First-principles data

With TASK on r²SCAN+rVV10 geometries, we obtain for a w-AlN(0001) capacitor with MoO2-terminated SrMoO3(001) electrodes under short-circuit boundary conditions (8 cation planes thick, cubic perovskite SrMoO3 strained to fit the film, single domain) (remark: the same calculation in r2SCAN+rVV10 missed its lab check; an electrode reconstructed; an interface reacted; sensitive to spin; includes any change in the interface's bonding) an n-type SBH difference between polarization states (away from minus toward the electrode) of 1.47 eV.